Simulation summary

## BaNbVO6 (P3)
HSE06 hybrid DFT results
calculated band gap: 4.22 eV

## GaBaN (Pmma)
HSE06 hybrid DFT results
calculated band gap: 0.00 eV

## CoFe3P4O16 (Pm)
HSE06 hybrid DFT results
calculated band gap: 2.78 eV

## CuRh5Fe2 (I4/mmm)
HSE06 hybrid DFT results
calculated band gap: 0.00 eV

## C16H13FN2O6 (P21)
HSE06 hybrid DFT results
calculated band gap: 4.54 eV

## NpGdO4 (P4/mmm)
r²SCAN+U results
calculated band gap: 0.82 eV

## IrRuLaSi2 (I-4m2)
HSE06 hybrid DFT results
calculated band gap: 0.00 eV

## RhPdCuS4 (Imma)
HSE06 hybrid DFT results
calculated band gap: 0.52 eV

## HfCuNaSe2S (Cmcm)
HSE06 hybrid DFT results
calculated band gap: 1.22 eV

## AuFe4Nb (F-43m)
r2SCAN meta-GGA results
calculated band gap: 0.00 eV

## CaSc2S4 (Cmcm)
HSE06 hybrid DFT results
calculated band gap: 1.76 eV

## BaTe2F10 (C2/c)
HSE06 hybrid DFT results
calculated band gap: 6.56 eV